Crystal & Symmetry & Method & Remark & Energy of formation [eV per atom] \\
\hline
Zr2MnPt9 & P4/mmm & r2SCAN & - & -0.93 \\
La₂AsN & Fd3̄m, no. 227 & PBEsol & - & -1.31 \\
Cd₃Zn₃S₂Te₄ & P3m1, no. 156 & SCAN+rVV10 & - & -0.51 \\
MnPd₃Ni₄ & I4/mmm, no. 139 & PET-OMat-S (machine-learned potential) & - & -0.05 \\
K₂NaSmCl₆ & Fm3̄m, no. 225 & r2SCAN & - & -2.21 \\
BaCaBiBr & R3̄m, no. 166 & r2SCAN & - & -1.71 \\
VMo₂TaS₈ & P3m1, no. 156 & r2SCAN-L & doubtful: it includes the strain energy of another functional's geometry & -1.04 \\
Cu₂Ag₃Sn & Cmmm, no. 65 & PET-OMAD-S (machine-learned potential) & doubtful: it relaxed to a cell whose proportions differ from the given one's by over 8% & 0.06 \\
NiTa2Se6 & C2/m & rVV10 & - & -0.59 \\
RbLaAs & Imm2, no. 44 & PBEsol & - & -0.44 \\
GdHgAsO & P4/nmm, no. 129 & MACE-MPA-0 (machine-learned potential) & - & -1.60 \\
PbZn₅S₆ & P3m1, no. 156 & r2SCAN & - & -0.86 \\
Au5In & P2/m & WC & - & -0.08 \\
ScB2N3 & P63/m & rVV10 & - & -1.10 \\
Zr₄InCdC₂ & P6̄m2, no. 187 & PBEsol & - & -0.69 \\
CoFeAs & F-43m & PET-OMat-S (machine-learned potential) & - & 0.01 \\
MgIn₂Se₄ (magnesium indium selenide) & I4̄, no. 82 & PET-OMat-S+D3(BJ) (machine-learned potential) & - & -0.72 \\
Pd₅PtC₂ & C2, no. 5 & HSE06 & - & 0.09 \\
CaPb₂S₃ & I4/mmm, no. 139 & PBEsol & - & -1.09 \\
In3Al2P5 & R-3m & PBEsol & - & -0.14 \\
Zn₂SSe & I4₁/amd, no. 141 & TM & doubtful: it includes the strain energy of another functional's geometry & -0.47 \\
TaMoIr₂Co₄ & Amm2, no. 38 & PBEsol & - & -0.29 \\
CaPd₅AlGa & Cmcm, no. 63 & PBEsol & - & -0.73 \\
Ti₃Co₂PdSi₃ & Amm2, no. 38 & PBEsol & - & -0.86 \\